* Te$_{2}$TiZr in P-6m2, 4 + 4 superlattice: PBEsol density of states within about 0.4 eV of the Fermi level 0.406 states/eV per atom
* CoZn$_{3}$ in I4/mmm: HSE06 density of states within about 0.4 eV of the Fermi level 0.392 states/eV per atom
* AlGa$_{2}$Ir$_{2}$Y$_{2}$ in Cm: HSE06 density of states within about 0.4 eV of the Fermi level 0.389 states/eV per atom
* Cu$_{6}$NiPt in P4/nmm, 2 + 2 superlattice: PBEsol density of states within about 0.4 eV of the Fermi level 0.421 states/eV per atom
* AlCaPdSi in R3m: r2SCAN density of states within about 0.4 eV of the Fermi level 0.424 states/eV per atom
* Au in Im-3m: TPSS density of states within about 0.4 eV of the Fermi level 0.280 states/eV per atom
* CuGaNSr in P4/nmm: r2SCAN density of states within about 0.4 eV of the Fermi level 0.307 states/eV per atom
* MgIrRuCoC in Pmm2, 4 + 4 superlattice: HSE06 density of states within about 0.4 eV of the Fermi level 0.341 states/eV per atom
* CGe$_{2}$Si$_{2}$Sn in Pc, 2 + 2 superlattice: r2SCAN (remark: doubtful: differences from other cells or methods may come from unequal k-meshes, smearings or other settings) density of states within about 0.4 eV of the Fermi level 0.116 states/eV per atom
* V2Rh in C2/m: LDA density of states within about 0.4 eV of the Fermi level 1.077 states/eV per atom
* CoGa$_{2}$Ni in P4/mmm, 2 + 2 superlattice: PBEsol density of states within about 0.4 eV of the Fermi level 0.541 states/eV per atom
* C$_{2}$FeLa in Cc: r2SCAN density of states within about 0.4 eV of the Fermi level 0.397 states/eV per atom, spin polarisation near the Fermi level -45.02 %, largest spin moment on one atom 1.599 μB